formula & symmetry & case & method & remark & result \\
\hline
Co-decorated Σ5 (210)[001] symmetric tilt GB in face-centred cubic Ir & - & solute in place of Ir, solute density per area 6.05 nm⁻² & LDA + Landauer transport & the same calculation in r2SCAN missed its lab check on pure metals' clean boundaries; the functionals differ widely on the added resistance; what a magnetic solute adds depends strongly on the functional; may not be converged & spin-up RA product 1.29 fΩ m²; spin-down channel area-specific resistance 1.09 fΩ m² \\
pristine ruthenium (0001) substrate & - & C atom (in C6H5S; bonded to 2 C and S, and to Ru of the surface) of reacted PhSH (split into C6H5S (on Ru) and H (on Ru)), surface coverage 0.99 nm⁻² & PBEsol ΔSCF on r2SCAN+rVV10 geometries & not checked against measurements; other products may be lower & core-level C 1s binding-energy shift (relative to C bonded to 2 C and S in gaseous PhSH, after adding the adsorbate-free surface's work function) -1.27 eV \\
SiO$_2$-covered Si$_3$N$_4$ & - & N atom (bonded to 3 Si at 1.70 to 1.71 Å; 3.3 Å from the defect's centre; 5.6 Å into the amorphous Si3N4 from the interface) at a Si dangling bond (backed by three N) (charge -1; 6.9 Å into the amorphous Si3N4 from the interface) in a stack & r2SCAN ΔSCF on HSE06 geometries & atoms' shifts narrowly missed their lab check; one small model of the interface & N 1s chemical shift relative to the same atom in the absence of the defect -0.63 eV \\
reaction Rh(cod)(Cp)* → Rh(cyclo[CH2CH2CHCHCH2CHCHCH])(Cp)* + H* on Rh(111) precovered with 7.6 O per nm² & - & 1.57 nm² cell, cod: 1,5-cyclooctadiene & rev-vdW-DF2 & this method missed its lab check on clean surfaces' barriers; the layer rearranges into a higher form than its reference, and a lower one may exist; the search may have missed a lower arrangement of the layer & activation energy from the adsorbed reactant 0.73 eV; transition-state energy relative to that on the clean surface, both referenced to the gas phase 0.17 eV \\
β-silicon nitride & #176 & (Vac$_{\mathrm{N}}$–P$_{\mathrm{Si}}$) defect complex, charge -3, spin 1/2, on the N site with 3 Si at a mean 1.74 Å, about Cs symmetry, nucleus: Si with 4 N at 1.72 to 1.74 Å, 4.52 Å from the atom with the most spin, mean of 2 alike & PBEsol on HSE06 geometries & its atoms moved far from the named sites; the isotropic part lacks core polarization & A$_{iso}$(²⁹Si) -19.3 MHz; b(²⁹Si) (A∥ = a + 2b) -1.16 MHz \\
gas-phase dissociation AlH2(OiPr)⁻ → AlH2⁻ + OiPr & - & - & ωB97M-V//ωB97X-D3(BJ) & not checked against measurements & 0 K dissociation energy 3.96 eV \\
reaction Cu(cod)* → Cu(cyclo[CCH2CH2CHCHCH2CH2CH])* + H* on Al-terminated θ-CuAl2(001) & - & cod: 1,5-cyclooctadiene & harmonic transition-state theory on RPBE//rev-vdW-DF2 & the surface itself rearranges & lg(k$_{rev}$/s⁻¹) at 300 °C, site-normalised, unit coverages 5.4 \\
low-density amorphous InGaZnO$_4$ (4.75 g/cm³) & - & Zn atom (bonded to 4 O; 3.59 Å from the defect) at interstitial H (charge -1; as H on metal; nearest metals In at 1.7 Å, In at 3.0 Å, Ga at 3.2 Å, In at 3.3 Å and Zn at 3.6 Å) & LAK on r2SCAN geometries & such values missed their lab check; a learned potential made the glass; usually not the lowest form at this charge & ⁶⁷Zn quadrupolar coupling constant C_Q -16.9 MHz \\
gaseous Rh(MeCp)(CO) & - & name: carbonyl(methylcyclopentadienyl)rhodium & B2GP-PLYP-D3(BJ)//ωB97X-D3(BJ) & a ground state's spin is unsure & singlet–triplet electronic energy gap (E$_T$ − E$_S$) 0.33 eV \\
isolated He⁰–Cl⁰ atom pair & - & pair energy minus the sum of the isolated-atom energies, lowest state found & scalar-relativistic MP2 & not checked against measurements & energy relative to the separated atoms at R = 0.25 Å 579.4 eV; energy relative to the separated atoms at R = 0.3 Å 411.8 eV; energy relative to the separated atoms at R = 0.35 Å 299.0 eV; energy relative to the separated atoms at R = 0.4 Å 219.0 eV; energy relative to the separated atoms at R = 0.45 Å 161.4 eV; energy relative to the separated atoms at R = 0.5 Å 119.7 eV \\
Si-face 4H-SiC(0001) with 1 ML of H in on-top sites & - & surface C atom (bonded to 4 Si; 0.6 Å below the surface's top heavy atom; one of 12 alike) & PBEsol ΔSCF on r2SCAN+rVV10 geometries & - & C 1s core ionization energy (vacuum-level reference, calibrated using one measured peak) 288.21 eV; C 1s chemical shift referenced to the substrate's own C 1s line 0.05 eV \\
reaction Rh(acac)* + H* → Rh* + Hacac* on Al/Rh-terminated RhAl(110) & - & Hacac: acetylacetone (enol), acac: acetylacetonate & harmonic transition-state theory on rev-vdW-DF2 & this method missed its lab check on barriers; a much lower path may exist; an earlier saddle may be higher & log10 of the forward reaction rate per site in s⁻¹ at unit coverages and 200 °C -4.4; log10 of the forward reaction rate per site in s⁻¹ at unit coverages and 300 °C -1.2; log10 of the forward reaction rate per site in s⁻¹ at unit coverages and 400 °C 1.1; lg(k$_{rev}$/s⁻¹) at 300 °C, site-normalised, unit coverages 8.9 \\
cubic yttrium oxide & - & Al$_{\mathrm{Y}}$, lattice site of multiplicity 8 and Wyckoff letter a, bonded to 6 O, bond lengths averaging 2.28 Å & HSE06 & a charge may not be stable; the carriers may be the host's own; the host's gap may be too narrow & trap level E$_t$ − E$_v$ (+4/+3) 0.33 eV; trap depth E$_c$ − E$_t$ (+4/+3) 5.32 eV; trap level E$_t$ − E$_v$ (+3/+2) 0.36 eV; trap depth E$_c$ − E$_t$ (+3/+2) 5.30 eV \\
a-Al$_2$O$_3$ with an OH site density of 7.2 sites/nm² & - & reaction Mo(CO)6 → Mo(CO)5* + CO at a full inhibitor layer of (dimethylamino)dimethyl(octyl)silane (bound by SiMe2(nOct)(NMe2) + H* → SiC10H23* + C2H7N; 2.7 per nm²), less one molecule per cell,, supercell area of 1.11 nm² & ωB97M-V//r2SCAN+rVV10 & not checked against measurements; one patch of a glass that a learned potential made; the separated products may be too high; the slab has a lower form & reaction energy including product desorption, relative to the separated reactants 0.72 eV \\
a-Ta$_2$O$_5$ with an OH site density of 4.7 sites/nm² & - & reaction [C6H5N]H* + Ru(EtCp)2 → [C6H5N]Ru(EtCp)* + EtCpH (Ru(EtCp)2 = bis(ethylcyclopentadienyl)ruthenium) at a full inhibitor layer of aniline (bound by aniline + OH* → C6H6N* + H2O; 3.9 per nm²), less one molecule per cell,, in-plane cell area 1.27 nm², pressure of the gas 10 Pa & transition-state theory on ωB97M-V//r2SCAN+rVV10 & not checked against measurements; crowded by its periodic images; one patch of a glass that a learned potential made; the slab has a lower form; with estimated vibrations & log10 of the site-normalised net rate (s⁻¹) at 150 °C, parallel reactions not considered -28.7; log10 of the site-normalised net rate (s⁻¹) at 250 °C, parallel reactions not considered -23.7; log10 of the site-normalised net rate (s⁻¹) at 350 °C, parallel reactions not considered -20.3 \\
tetragonal (P42/nmc) HfO2 with Mg on 3.12% of the cation sites and compensating vacancies on 1.56% of the O sites & - & clamped to the polar phase's (001) plane at -1% biaxial strain, in its own lowest orientation, one quasi-random Hf31MgO63 cell & LDA & not checked against measurements; the tetragonal cell is distorted, and is tetragonal only on average & one third of the trace of the optical dielectric tensor 5.09 \\
polar Pca2_1 Hf$_{0.5}$Zr$_{0.5}$O$_2$(111) slab between the (0001) faces of two ruthenium electrodes shorted together & - & 6 cation planes thick, ordered alloy, hcp Ru strained to fit the film, abrupt single-domain model, polarization counted from cubic fluorite, with La in place of all the outermost cations and 1/2 O removed for each outermost cation at its top interface, polarized toward the top interface, planes counted from the interface that the polarization points away from & r2SCAN+rVV10 & not checked against measurements & polar cation–anion off-centring along the film normal in cation layer 1 0.16 Å; polar cation–anion off-centring along the film normal in cation layer 2 0.19 Å; polar cation–anion off-centring along the film normal in cation layer 3 0.18 Å; polar cation–anion off-centring along the film normal in cation layer 4 0.17 Å; polar cation–anion off-centring along the film normal in cation layer 5 0.19 Å \\
amorphous SiO$_2$/amorphous InGaZnO$_4$ heterostructure & - & model's only O atom bonded to four Zn in the amorphous InGaZnO4 in a stack & PBEsol on HSE06 geometries & atoms' shifts narrowly missed their lab check; one small model of the interface & initial-state ΔE$_B$(O 1s) relative to the mean E$_B$ inside amorphous InGaZnO$_4$ 0.14 eV \\
a-SiO$_2$ with an OH site density of 4.1 sites/nm² & - & reaction hexyne → C6H10(HO)* (in which the surface's Si-O bond parts, with what it took from the surface in brackets; hexyne = 3-hexyne), in-plane cell area 1.45 nm², pressure of the gas 10 Pa & transition-state theory on ωB97M-V//r2SCAN+rVV10 & r2SCAN+rVV10 missed its lab check on sticking probabilities; one patch of a glass that a learned potential made; the slab has a lower form; with estimated vibrations & log10 of the site-normalised net rate (s⁻¹) at 150 °C, parallel reactions not considered -16.3; log10 of the site-normalised net rate (s⁻¹) at 250 °C, parallel reactions not considered -13.4; log10 of the site-normalised net rate (s⁻¹) at 350 °C, parallel reactions not considered -11.5; log10 of the site-normalised net rate (s⁻¹) at 450 °C, parallel reactions not considered -10.1 \\
isolated Cu⁰–Sn⁰ atom pair & - & vs. E$_{cm}$, classical scattering on the repulsive part of V(r), lowest state found & scalar-relativistic Hartree-Fock & not checked against measurements & MTCS at 100 eV 4.38 Å²; MTCS at 300 eV 2.83 Å²; MTCS at 1000 eV 1.53 Å²; MTCS at 3000 eV 0.811 Å² \\
aqueous-phase ligand exchange [Mg(H$_2$O)$_6$]²⁺ + H$_3$SiO$_4$⁻ → [Mg(H$_3$SiO$_4$)(H$_2$O)$_5$]⁺ + H$_2$O & - & ligand, in any protonation state: silicate & r2SCAN-D4/SMD//B3LYP-D4 with 12 explicit outer waters & the same calculation in ωB97M-V/SMD missed its lab check; the method's mean absolute error on like measurements is 1.9 log units & log stability constant (log₁₀ K) at 25 °C 1.1 \\
amorphous InGaZnO_x (In/Ga/Zn molar ratio 3/1/1) & - & O atom (bonded to 3 In at 2.01 to 2.15 Å), no defects, quench #4 & LAK on r2SCAN geometries & such values missed their lab check; a learned potential made the glass & C_Q (e²qQ/h) of ¹⁷O 5.36 MHz \\
Ge-centred dangling bond with Si₂Ge back-bonds near the SiO$_2$/Si$_{0.5}$Ge$_{0.5}$(001) interface with Si$_{0.5}$Ge$_{0.5}$ at its own relaxed lattice constant & - & 0.5 Å into the Si0.5Ge0.5 from interface 2, total charge 0, reaction: Ge• + H2 → Ge-H + H & HSE06 & one path at one site in one model; the released atom ends up bonded, not free; the reactants have a lower arrangement; this method missed its lab check & energy of the reaction-path starting point relative to the neutral dangling bond and H$_2$ at infinite separation 0.74 eV \\
silicon & - & (Fe$_{\mathrm{i}}$–In$_{\mathrm{Si}}$) defect complex, charge +1, spin 2, about Cs symmetry, nucleus: Si with 4 Si at 2.36 to 2.41 Å and 1 Fe at 2.83 Å, 2.83 Å from the atom with the most spin & r2SCAN on HSE06 geometries & - & net spin within the atom's Voronoi cell -0.009 electrons \\